DFT results

| compound | space group | method | average Bader volume per La atom [Å^3] | average Bader volume per Ce atom [Å^3] | average Bader volume per Cu atom [Å^3] | average Bader volume per S atom [Å^3] |
|---|---|---|---|---|---|---|
| LaCeCuS4 | P21/m | DFT (r2SCAN) | 20.5 | 19.4 | 12.1 | 24.9 |